First-principles data

Compound, Symmetry, Method, Interband ε2 at 0.5 eV, Interband ε2 at 0.75 eV, Interband ε2 at 1 eV, Interband ε2 at 1.25 eV, Interband ε2 at 1.5 eV, Interband ε2 at 2 eV
LaTe2, Pma2, r²SCAN+rVV10, 1.8, 42, 41, 16, 9.0, 5.8